Computed values

G0W0@ωB97X-D3(BJ)//ωB97X-D3(BJ) predicts that gaseous SiMe3(nBu) (name: butyltrimethylsilane) (remark: not checked against measurements) has a binding energy of occupied level 16 counted down from the HOMO, degenerate levels counted once of 20.5 eV, a binding energy of occupied level 17 counted down from the HOMO, degenerate levels counted once of 22.0 eV, a binding energy of occupied level 18 counted down from the HOMO, degenerate levels counted once of 22.7 eV, a binding energy of occupied level 19 counted down from the HOMO, degenerate levels counted once of 23.3 eV and a binding energy of occupied level 20 counted down from the HOMO, degenerate levels counted once of 25.1 eV. G0W0@ωB97X-D3(BJ)//ωB97X-D3(BJ) gives gaseous CF3COOH (name: trifluoroacetic acid) (remark: not checked against measurements) a binding energy of occupied level 16 counted down from the HOMO, degenerate levels counted once of 38.8 eV. G0W0@ωB97X-D3(BJ)//ωB97X-D3(BJ) predicts that gaseous GeF4(SMe2) (name: (dimethyl sulfide)tetrafluorogermanium) (remark: not checked against measurements) has a binding energy of occupied level 16 counted down from the HOMO, degenerate levels counted once of 21.2 eV, a binding energy of occupied level 17 counted down from the HOMO, degenerate levels counted once of 24.1 eV, a binding energy of occupied level 18 counted down from the HOMO, degenerate levels counted once of 26.5 eV, a binding energy of occupied level 19 counted down from the HOMO, degenerate levels counted once of 36.1 eV and a binding energy of occupied level 20 counted down from the HOMO, degenerate levels counted once of 37.0 eV. G0W0@ωB97X-D3(BJ)//ωB97X-D3(BJ) predicts that gaseous Si(NH2)(NMe2)3 (name: aminotris(dimethylamino)silane) (remark: not checked against measurements) has a binding energy of occupied level 16 counted down from the HOMO, degenerate levels counted once of 20.9 eV, a binding energy of occupied level 17 counted down from the HOMO, degenerate levels counted once of 22.7 eV, a binding energy of occupied level 18 counted down from the HOMO, degenerate levels counted once of 26.2 eV, a binding energy of occupied level 19 counted down from the HOMO, degenerate levels counted once of 27.2 eV and a binding energy of occupied level 20 counted down from the HOMO, degenerate levels counted once of 27.8 eV.